## amorphous gallium zinc oxide with an atomic Ga:Zn ratio of 1:5, Zn atom (bonded to 4 O; to 3 O without the defect; 2.54 Å from the defect) at interstitial H (charge +1; as a hydroxyl; nearest metals Zn at 2.4 Å, Zn at 2.5 Å, Zn at 2.6 Å, Zn at 2.6 Å and Ga at 2.8 Å)
LAK on r2SCAN geometries results
remark: such values missed their lab check; a learned potential made the glass
zinc-67 quadrupolar coupling C_Q: 28.0 MHz

## reaction Si(OCH3)4(g) + SiH3N(CH3)2(g) → Si(N(CH3)2)(OCH3)3(g) + SiH3OCH3(g) (ligand exchange)
transition-state theory with Eckart tunneling on ωB97M-V//ωB97X-D3(BJ) results
remark: not checked against measurements
decadic logarithm of the reaction rate constant in cm³ per molecule per second at 100 °C in the high-pressure limit: -23.4
decadic logarithm of the reaction rate constant in cm³ per molecule per second at 200 °C in the high-pressure limit: -22.1
decadic logarithm of the reaction rate constant in cm³ per molecule per second at 300 °C in the high-pressure limit: -21.2
decadic logarithm of the reaction rate constant in cm³ per molecule per second at 400 °C in the high-pressure limit: -20.5

## amorphous Ga-Zn oxide (Ga:Zn = 1:2), Zn atom (bonded to 4 O; 2.39 Å from the defect) (the lower in coupling of 2 such) at interstitial H (charge -1; as a hydroxyl; nearest metals Zn at 2.4 Å, Zn at 2.4 Å, Zn at 2.4 Å, Zn at 2.7 Å and Ga at 2.9 Å)
LAK on r2SCAN geometries results
remark: such values missed their lab check; a learned potential made the glass; it may ionize in a larger cell; metals trap two of the electrons, and in HSE06 such forms are almost never as stable as charge +1; includes a lasting rearrangement of the glass; the sign means little, as η is near 1
zinc-67 quadrupolar coupling C_Q: -26.2 MHz

## diamond cubic Si, S_Si–Pt_Si pair, lowest formation energy configuration for each q
DFT-HSE06 results
V_rel (q = +2, E_F = VBM): -3.7 Å^3
V_rel (q = +2, E_F = CBM): -9.4 Å^3
sensitivity of the defect formation energy to biaxial tensile strain in the (001) plane, charge state +2, electron chemical potential at the VBM: 28 meV/%
strain derivative of the defect formation energy for uniaxial stress along [110] (tensile strain positive), charge state +2, E_F at the VBM, minimum over defect orientations: -52 meV/%
formation energy change per unit tensile strain under [110] uniaxial stress, highest value over orientations, q = +2, E_F at the valence band maximum: 78 meV/%

## borophosphosilicate glass (BPSG) with 3 B and 2 P atoms per 14 Si atoms (Si28B6P4O75 cell), reaction B-O + CH3OH → B-OCH3 + H-O of one molecule with one B-O bond, at a single typical bond 1.36 Å long, where the attacked boron has 3 B–O bonds and the leaving oxygen has 1 O–B and 1 O–Si bonds 124° apart
r2SCAN+rVV10 results
remark: the glass is a bond-switching model
ZPVE contribution to the reactant-complex energy (w.r.t. the infinitely separated molecule and glass): 0.05 eV
ΔE_ZPE at the TS (vs. free gas + empty glass): -0.03 eV
ZPVE contribution to the reaction energy ΔE_r (w.r.t. the gas-phase reactant and guest-free glass): 0.06 eV

## Si2N2O in Cmc21, C_N–Al_Si pair, charge 0, atom: O with 1 Si at 1.59 Å and 1 Al at 1.69 Å, 1.7 Å from the defect
PBEsol ΔSCF on r2SCAN geometries results
remark: such values missed their lab check; less sure, as charge may have moved towards the hole
ΔBE(O 1s) vs. defect-free bulk: -1.14 eV

## reaction CH2OH* → CH2* + OH* on Al-terminated D0₂₃-ZrAl3(110)
RPBE//rev-vdW-DF2 results
remark: not checked against measurements
reaction energy with each species adsorbed separately: -1.81 eV

## sapphire (Al2O3), Li_Al defect, charge -1, spin 1/2, about C1 symmetry, nucleus: Al with 6 O at 1.83 to 1.97 Å, 1.87 Å from the atom with the most spin
r2SCAN on HSE06 geometries results
remark: the isotropic part lacks core polarization
isotropic ²⁷Al HFCC: -22.2 MHz
²⁷Al anisotropic hyperfine constant b (A∥ = a + 2b): 0.91 MHz

## pre-reactive complex for the protonolysis reaction RuO(NH2)F3 + NH3 → RuO(NH2)2F2 + HF in the gas phase, singlet state
ωB97X-D3(BJ) results
Ru-F internuclear distance for the bond broken in going from reactants to products: 1.90 Å
MBO of the Ru–F bond that breaks in the reaction: 0.73
H-N internuclear distance for the bond broken in going from reactants to products: 1.02 Å
MBO of the H–N bond that breaks in the reaction: 0.97
Ru–N distance (bond formed in the reaction): 2.21 Å
Mayer bond order of the Ru–N bond formed in the reaction: 0.46

## rutile TiO2, Pd_Ti defect, charge +1, spin 1/2, about C1 symmetry, nucleus: O with 3 Ti at 1.92 to 2.05 Å, 2.76 Å from the atom with the most spin, mean of 2 alike
DFT-HSE06 results
remark: a lower, rearranged state exists
¹⁷O HFC principal value A_ii (lowest in magnitude): 0.57 MHz
intermediate-magnitude principal value of the ¹⁷O hyperfine tensor: 0.66 MHz
largest-magnitude principal value of the ¹⁷O hyperfine tensor: -9.92 MHz
core correction A_1c to the ¹⁷O Fermi-contact hyperfine coupling: 2.81 MHz

## gaseous Co(PF3)3, name: tris(trifluorophosphine)cobalt
binary-encounter-Bethe (BEB) theory on G0W0 levels//ωB97X-D3(BJ) results
remark: not checked against measurements
ionization rate constant K_iz for Maxwellian electrons at T_e = 2 eV: 3.8e-16 m³/s
ionization rate constant K_iz for Maxwellian electrons at T_e = 3 eV: 2.7e-15 m³/s
ionization rate constant K_iz for Maxwellian electrons at T_e = 5 eV: 1.7e-14 m³/s
ionization rate constant K_iz for Maxwellian electrons at T_e = 10 eV: 1.1e-13 m³/s

## clean Ag(111), band of the skeletal bend at N bonded to two Ag and two C (mixed with the rock of CH3 bonded to N; one mode per cell) at the reacting site after the step SiMe3(NMe2) → SiMe3* + NMe2*, in-plane cell area of 1.2 nm²
DFT-PBEsol results
remark: not checked against measurements; the product may have lower forms
surface-normal component of the infrared intensity per cell: 0.1 km/mol